Task: estimate the PBEsol+SOC result for the (100) facet of tetragonal CoPtPdNi (#119) (5.6-Å-thick slab).
Answer: vacuum work function 5.1 eV

Task: estimate the DFT (PBEsol) result for cubic HfCoPdIn (#216).
Answer: mean density of states in a window of roughly ±0.4 eV centred on E$_{F}$ 0.746 states/eV per atom and max. atomic spin moment m$_{s}$ 0.459 Bohr magnetons

Q: What does r2SCAN meta-GGA give for Sb3Te2 (C2/m)?
A: The average volume per atom is 32 Å3/atom.

Q: What does r2SCAN+SOC give for the (10-10) facet of hexagonal PtAg$_{5}$ (#189) (17.0-Å-thick slab)?
A: The vacuum work function is 4.2 eV.

Q: What does r2SCAN meta-GGA give for Pd substituting for Au (12-fold site) in CaAu6Ge2 (P4/mmm) (1 in 24) (remark: doubtful)?
A: The substitutional energy is -0.2 eV.

Task: estimate the HSE06+D3(BJ) result for vanadium on the tantalum site (site 1 of 3) in 4Ha-tantalum diselenide (1/12 substitution) (remark: doubtful: it includes the strain energy of another functional's geometry).
Answer: substitutional energy -0.6 eV

Q: What does BEEF-vdW give for the (110) surface of Ca3Pd2Ag (P4/mmm) (7.5 Å film) (remark: doubtful: it includes the strain energy of another functional's geometry)?
A: The surface energy σ is 0.7 J/m2.

Task: estimate the r2SCAN+SOC result for the (110) surface of MoPt2Cu (P4/mmm) (3.9 Å film) (remark: doubtful).
Answer: mean density of states in a window of roughly ±0.2 eV centred on E$_{F}$ 0.997 states/eV per atom